First-principles data

At the DFT-r2SCAN level, the Σ65 (810)[001] symmetric tilt grain boundary in fcc Rh shows a minimum Rh-Rh distance of 2.31 angstrom.